Calculated properties

## Ge2S2SeTe [Cm, #8]
rev-vdW-DF2 results
average volume per atom: 23.0 Å³/atom

## Mo4Ni [Fmmm, #69]
SOGGA results
average volume per atom: 14.3 Å³/atom

## SiBi3O7 [C2221, #20]
MACE-MPA-0 (machine-learned potential) results
average volume per atom: 13.8 Å³/atom

## MnGeSb2O8 [Cmmm, #65]
r2SCAN+rVV10 results
remark: not the ground state
average volume per atom: 11.0 Å³/atom

## Ca4Au4AsPBi2 [P3m1]
SevenNet-0 (machine-learned potential) results
average volume per atom: 24.4 Å³/atom

## Sr2SnZr3O9 [P4/mmm, #123]
DFT (r2SCAN) results
average volume per atom: 14.3 Å³/atom

## Zr2SnSSe5 [Cm]
rev-vdW-DF2 results
average volume per atom: 25.3 Å³/atom

## In2Al6Sb5As3 [P3m1, #156], (0001) biaxial strain, ε = -1%
DFT (r2SCAN) results
average volume per atom: 27.9 Å³/atom